DFT results

compound & space group & case & functional & result \\
\hline
Sn3Ta4Sc4Ge & I4mm & - & PET-OMat-S (machine-learned potential) & frequency of the lowest Γ-point optical mode (negative values denote imaginary frequencies) 53.93 cm⁻¹ \\
PbGeSi4 & P3m1 & - & PBEsol & heat of formation 0.2 eV per atom \\
Ga3N2As & P3m1 & (10-10) plane strained biaxially by -1% & r²SCAN+rVV10+SOC & computed band gap 0.0 eV \\
WAl2 & Cmcm & - & LAK & heat of formation -0.1 eV per atom \\
ZnMgLi2N2 & R3m & shear strain of +3% between the [11-20] and [1-100] directions & r2SCAN & total (electronic + ionic) dielectric constant 12 \\
GaInSb2 & R3m & - & r²SCAN+SOC & heat of formation -0.2 eV per atom \\
Cu2Ta3 & P-3m1 & - & LDA & electronic density of states near the Fermi level (within about 0.2 eV) 0.709 states/eV per atom \\
Al2Te2BrI & P1 & - & GW (G0W0 from PBEsol) & computed band gap 3.0 eV \\